Simulation summary

YNiIn2 (Cmcm), r2SCAN structure, axes a < c < b by HSE06 -> ballistic conductance per unit area across the (001) plane 0.325 ×10¹⁵ S/m², ballistic conductance per unit area across the (100) plane 0.459 ×10¹⁵ S/m², ballistic conductance per unit area across the (010) plane 0.331 ×10¹⁵ S/m², ballistic conductance per unit area across the (110) plane 0.450 ×10¹⁵ S/m², ballistic conductance per unit area across the (101) plane 0.431 ×10¹⁵ S/m², ballistic conductance per unit area across the (011) plane 0.360 ×10¹⁵ S/m²
orthorhombic NbCoSi (Pnma), relaxed using the r2SCAN functional, b the shortest axis and c the longest by LAK -> ballistic conductance per unit area across the (001) plane 0.166 ×10¹⁵ S/m², ballistic conductance per unit area across the (100) plane 0.137 ×10¹⁵ S/m², ballistic conductance per unit area across the (010) plane 0.202 ×10¹⁵ S/m², ballistic conductance per unit area across the (110) plane 0.182 ×10¹⁵ S/m², ballistic conductance per unit area across the (101) plane 0.155 ×10¹⁵ S/m², ballistic conductance per unit area across the (011) plane 0.198 ×10¹⁵ S/m²
YRh2Si2 (I4/mmm), r2SCAN structure by r²SCAN -> ballistic conductance per unit area across the (001) plane 0.586 ×10¹⁵ S/m², ballistic conductance per unit area across the (100) plane 0.424 ×10¹⁵ S/m², ballistic conductance per unit area across the (110) plane 0.412 ×10¹⁵ S/m², ballistic conductance per unit area across the (101) plane 0.447 ×10¹⁵ S/m², ballistic conductance per unit area across the (111) plane 0.435 ×10¹⁵ S/m²
RuSn2 (I4/mcm), r2SCAN structure by r²SCAN -> ballistic conductance per unit area across the (001) plane 0.603 ×10¹⁵ S/m², ballistic conductance per unit area across the (100) plane 0.742 ×10¹⁵ S/m², ballistic conductance per unit area across the (110) plane 0.692 ×10¹⁵ S/m², ballistic conductance per unit area across the (101) plane 0.670 ×10¹⁵ S/m², ballistic conductance per unit area across the (111) plane 0.668 ×10¹⁵ S/m²
orthorhombic Ni3Sb (Pmmn), cell chosen so that a < b by HSE06 (remark: not checked against measurements; this method has a lower state, which isn't used) -> ballistic conductance per unit area across the (111) plane 0.908 ×10¹⁵ S/m², orientation-averaged ballistic conductance per unit area 0.885 ×10¹⁵ S/m²
orthorhombic Rh2Ge (Pnma), relaxed using the r2SCAN functional, b the shortest axis and c the longest by LAK -> ballistic conductance per unit area across the (001) plane 0.539 ×10¹⁵ S/m², ballistic conductance per unit area across the (100) plane 0.466 ×10¹⁵ S/m², ballistic conductance per unit area across the (010) plane 0.471 ×10¹⁵ S/m², ballistic conductance per unit area across the (110) plane 0.476 ×10¹⁵ S/m², ballistic conductance per unit area across the (101) plane 0.504 ×10¹⁵ S/m², ballistic conductance per unit area across the (011) plane 0.507 ×10¹⁵ S/m²
rock-salt lanthanum monobismuthide, crystal structure from r2SCAN by GGA-PBEsol (remark: without dispersion, so weakly bound layers or chains may lie too far apart) -> ballistic conductance per unit area across the (001) plane 0.0627 ×10¹⁵ S/m², ballistic conductance per unit area across the (110) plane 0.0648 ×10¹⁵ S/m², ballistic conductance per unit area across the (111) plane 0.0668 ×10¹⁵ S/m²
hexagonal MgAu2Ga (P6_3/mmc) by r2SCAN + SOC (remark: not checked against measurements) -> ballistic conductance per unit area across the (0001) plane 0.343 ×10¹⁵ S/m², ballistic conductance per unit area across the (10-10) plane 0.584 ×10¹⁵ S/m², ballistic conductance per unit area across the (11-20) plane 0.560 ×10¹⁵ S/m², ballistic conductance per unit area across the (10-11) plane 0.556 ×10¹⁵ S/m², orientation-averaged ballistic conductance per unit area 0.508 ×10¹⁵ S/m²